DFT results

- HfTiN2 (space group Pmmn, #59), +1.5% biaxial strain in the (001) plane: WC density of states N(E) averaged over approximately E_F ± 0.2 eV 0.383 states/eV per atom
- Ru3Rh (space group Pm-3m, #221), +2% biaxial strain in the (110) plane: PBEsol+SOC density of states N(E) averaged over approximately E_F ± 0.2 eV 1.001 states/eV per atom, ⟨v_F⟩ 5.893 10⁵ m/s
- RuCoNiSi6 (space group I4mm, #107): r²SCAN density of states N(E) averaged over approximately E_F ± 0.2 eV 0.299 states/eV per atom
- hcp Cd: GGA-PBEsol density of states N(E) averaged over approximately E_F ± 0.2 eV 0.223 states/eV per atom, ⟨v_F⟩ 13.40 10⁵ m/s
- Al2AgCu (space group P-6m2, #187), on the lattice of Co2AgCu: DFT-LDA density of states N(E) averaged over approximately E_F ± 0.2 eV 0.293 states/eV per atom, ⟨v_F⟩ 7.993 10⁵ m/s
- VHf2NbC4 (space group Pmmm, #47), -1% biaxial strain in the (001) plane: r²SCAN density of states N(E) averaged over approximately E_F ± 0.2 eV 0.357 states/eV per atom, strain energy per atom 4.388 meV/atom, mean in-plane normal stress in the tension-positive convention -6.302 GPa
- RuIrNi (space group P3m1): GGA-PBE density of states N(E) averaged over approximately E_F ± 0.2 eV 1.399 states/eV per atom, ⟨v_F⟩ 3.602 10⁵ m/s, spin polarization ratio near the Fermi energy -5.92 %, ħω_p (directional average) 6.914 eV, ħω_p,ab 7.421 eV, intraband plasma frequency ω_p (E ∥ c) 5.770 eV
- TiWN (space group Cm, #8): DFT-LDA density of states N(E) averaged over approximately E_F ± 0.2 eV 0.368 states/eV per atom
- PtCu3Sn4 (space group P2/m): PW91 density of states N(E) averaged over approximately E_F ± 0.2 eV 0.360 states/eV per atom
- PtAg3CuAl3 (space group P4mm, #99): GGA-PBE density of states N(E) averaged over approximately E_F ± 0.2 eV 0.281 states/eV per atom
- Ti4Ta2CN (space group P-3m1, #164): GGA-PBE density of states N(E) averaged over approximately E_F ± 0.2 eV 1.014 states/eV per atom
- PtPdCo2Ge4 (space group Pm, #6): RPBE density of states N(E) averaged over approximately E_F ± 0.2 eV 0.347 states/eV per atom
- Ti4NbN5 (space group I4/m, #87), +3% biaxial strain in the (001) plane, other dimensions held: r²SCAN density of states N(E) averaged over approximately E_F ± 0.2 eV 0.397 states/eV per atom, strain energy per atom 35.83 meV/atom, mean in-plane normal stress in the tension-positive convention 18.38 GPa
- Sn3Bi2 (space group Pn-3m, #224), at 2 GPa: r2SCAN+rVV10 (remark: doubtful: the k-mesh, or the interpolation on it, may be too coarse) density of states N(E) averaged over approximately E_F ± 0.2 eV 0.298 states/eV per atom
- Sr2MgWSe6 (space group I4/m): GGA-PBE (remark: doubtful) density of states N(E) averaged over approximately E_F ± 0.2 eV 0.283 states/eV per atom
- Co2NiCu (space group R3m, #160), +2.4% biaxial strain in the (10-10) plane, other dimensions held: GGA-PBEsol density of states N(E) averaged over approximately E_F ± 0.2 eV 0.920 states/eV per atom, ⟨v_F⟩ 3.163 10⁵ m/s, spin polarization ratio near the Fermi energy -61.68 %, largest local magnetic moment (spin contribution) 1.641 μB, strain energy per atom 17.59 meV/atom, mean in-plane normal stress in the tension-positive convention 10.45 GPa
- TaMo2CrN4 (space group P3m1, #156), at 6 GPa: GGA-PBEsol (remark: doubtful) density of states N(E) averaged over approximately E_F ± 0.2 eV 0.387 states/eV per atom
- ZrWSe5 (space group I4mm), at 6 GPa: GGA-PBE (remark: doubtful) density of states N(E) averaged over approximately E_F ± 0.2 eV 0.527 states/eV per atom
- LuNi2Ge2 (space group I4/mmm, #139): WC density of states N(E) averaged over approximately E_F ± 0.2 eV 0.650 states/eV per atom
- HfTi3Si4 (space group Pm): PW91 density of states N(E) averaged over approximately E_F ± 0.2 eV 0.305 states/eV per atom
- W3Nb2 (space group Fmmm, #69): DFT-LDA density of states N(E) averaged over approximately E_F ± 0.2 eV 0.541 states/eV per atom
- CoPtNi6 (space group P4/mmm, #123): GGA-PBEsol density of states N(E) averaged over approximately E_F ± 0.2 eV 1.462 states/eV per atom, spin polarization ratio near the Fermi energy -70.43 %, largest local magnetic moment (spin contribution) 1.785 μB
- W2CoNi (space group Pmmm), +2.25% biaxial strain in the (001) plane, other dimensions held: revTPSS density of states N(E) averaged over approximately E_F ± 0.2 eV 0.780 states/eV per atom, ⟨v_F⟩ 3.539 10⁵ m/s
- CoAl2 (space group P-3m1, #164), at 8 GPa: r²SCAN density of states N(E) averaged over approximately E_F ± 0.2 eV 0.439 states/eV per atom, spin polarization ratio near the Fermi energy -19.07 %, largest local magnetic moment (spin contribution) 0.899 μB
- NbMo3C2N2 (space group Pm, #6), -0.8% biaxial strain in the (010) plane: optB88-vdW density of states N(E) averaged over approximately E_F ± 0.2 eV 0.269 states/eV per atom
- NiOCl, sheet: GGA-PBE density of states N(E) averaged over approximately E_F ± 0.2 eV 0.770 states/eV per atom
- Sc2B3As5 (space group Fmm2, #42), at 0.5 GPa: DFT-LDA density of states N(E) averaged over approximately E_F ± 0.2 eV 0.347 states/eV per atom
- Al3BP3Sb (space group P3m1, #156): GGA-PBE density of states N(E) averaged over approximately E_F ± 0.2 eV 0.152 states/eV per atom
- Fe2Pd3 (space group I4/mmm, #139), on the lattice of Fe2Co3: GGA-PBE density of states N(E) averaged over approximately E_F ± 0.2 eV 0.971 states/eV per atom, spin polarization ratio near the Fermi energy -64.90 %, largest local magnetic moment (spin contribution) 2.833 μB
- ScTaMo2 (space group P2/m, #10), +1% biaxial strain in the (001) plane: DFT-LDA density of states N(E) averaged over approximately E_F ± 0.2 eV 1.014 states/eV per atom, ⟨v_F⟩ 4.007 10⁵ m/s
- CdSiTe2 (space group P-6m2, #187), on the lattice of CdSiSe2: LDA+SOC (remark: doubtful) density of states N(E) averaged over approximately E_F ± 0.2 eV 0.137 states/eV per atom
- Hf2NbN3 (space group P-3m1), +4.5% uniaxial strain along [0001]: GGA-PBE density of states N(E) averaged over approximately E_F ± 0.2 eV 0.333 states/eV per atom, uniaxial stress (tension positive) 13.70 GPa